Computed values

Formula  Space group  Functional  Density [g/cm³]  Energy above competing phases [meV/atom]  Cohesive energy [eV/atom]
Rb2TlCl3  P-3m1, trigonal  r2SCAN+rVV10  4.66  2  3.25